Calculated properties

We ran a mean-field microkinetic model on r2SCAN+rVV10//rev-vdW-DF2 (worse than guessing on published processes) on the Ta(CH₃O)₅/Al(CH₃CH(CH₂)CH₃)3 thermal ALD process for Al₃Ta on the Al-terminated Al₃Ta(110) surface (doses: 10 Pa for 2 s then 100 Pa for 10 s, with 5 s purges) (remark: this model missed its lab check; the model has no sink for the precursor's carbon, so any that stays limits growth; saturation is unsure, as dense layers rebuild the surface; no growth of Al3Ta, with solid Al2O3 favoured; that may be false, as this functional puts deposition too far uphill; the co-reactant alone keeps depositing its own metal; a gap in growth may be false, as a full layer can jam in the model) and found that its net Al loading per cycle at T = 300 °C is 0.082 atoms/nm² and its net Ta loading per cycle at T = 300 °C is 0.00 atoms/nm².
We ran transition-state theory on r2SCAN+rVV10 with PBEsol's prefactor on a single Bi adatom at a B step (with a triangular microfacet) of Pt(111) (remark: this method missed its lab check on barriers; the slab's magnetism may be an artefact) and found that its single-path hop rate of a step-attached adatom along the step foot at 25 °C is 100 s⁻¹, its single-path hop rate of a step-attached adatom along the step foot at 100 °C is 11000 s⁻¹, its single-path hop rate of a step-attached adatom along the step foot at 250 °C is 2.1e+06 s⁻¹ and its single-path hop rate of a step-attached adatom along the step foot at 400 °C is 3.9e+07 s⁻¹.
When an N vacancy near the interface of Si₃N₄ deposited on the polar faces of Al₀.₂₅Ga₀.₇₅N (3.9 Å into the Al0.25Ga0.75N from interface 1, the metal face, (0001), of Al0.25Ga0.75N against Si3N4, total charge +1, reaction: the N vacancy + H2 → 2 H on its cations) is calculated with HSE06 + transition-state theory with a kT/h prefactor (remark: one path at one site in one model; not checked against measurements), the decadic logarithm of the ZPVE-corrected rate constant of the reverse reaction in s⁻¹ at 125 °C is -16.3 and the decadic logarithm of the ZPVE-corrected rate constant of the reverse reaction in s⁻¹ at 400 °C is -4.2.
We ran RPBE on the manganese-containing Σ = 5 (001) twist boundary in face-centred cubic Cu (1.56 solute atoms/nm²) (remark: the same calculation in r2SCAN missed its lab check) and found that its minimum segregation energy over all sites, relative to the most stable bulk Cu site (negative if bound) is -0.15 eV.
We ran HSE06 on the O-Si pair (O_N–Si_B) in h-BN in No. 194 (at the measured lattice, charge -1, spin 1/2, about C1 symmetry, nucleus: B with 3 N at 1.43 to 1.46 Å, 2.98 Å from the atom with the most spin) (remark: this charge is never the stable one) and found that its ¹¹B quadrupolar coupling constant CQ is 3.62 MHz, its EFG asymmetry parameter η is 0.19, its net spin within the atom's Voronoi cell is 0.048 electrons, its integrated s spin density inside the atomic PAW sphere is 0.001 electrons and its l = 1 component of the spin population in the atom's PAW sphere is 0.009 electrons.
When a surface O atom (bonded to 2 In, and to Si of the adsorbate; 0.2 Å above the adsorbate-free surface's top heavy atom) beside reacted SiCl4 (split into Cl3Si (on O) and Cl (on In)) on pristine bixbyite-type In₂O₃(111) (coverage 0.56 × 10¹⁴ cm⁻²) is calculated with HSE06 ΔSCF on r2SCAN+rVV10 geometries (remark: its lab check passed, but had no case like this; other products may be lower), the EB(O 1s) (adsorbate-free surface E_vac = 0, calibrated to one experimental line) is 536.79 eV and the EB(O 1s) − EB(substrate O 1s) is 1.88 eV.
When [Cu(C₅HF₆O₂)(H₂O)₄]+ in water (octahedral, doublet, ligand bound by 2 carbonyl O; ligand, in any protonation state: hexafluoroacetylacetonate) is calculated with ωB97M-V/SMD//B3LYP-D4 with no outer waters, the WBO(Cu–O, ligand carbonyl) is 0.21, the lowest Cu–OH2 Wiberg bond index is 0.07 and the maximum Cu–OH₂ Wiberg bond index is 0.16.
We ran r²SCAN on an unsupported 0.76-nm-thick nanosheet with (101̄0) faces, made of Al₃Ni₂ in No. 164 (7 atomic layers, symmetric Al termination) (remark: not checked against measurements) and found that its excess energy with respect to bulk at 0 K with metallic aluminum as the reference for surplus atoms is 0.353 eV atom⁻¹ and its E_excess/A_nominal at 0 K (surplus atoms vs. metallic Al) is 1.60 J m⁻².